1. Pt3SeSBr2 (space group Imm2): HSE calculated band gap 1.6 eV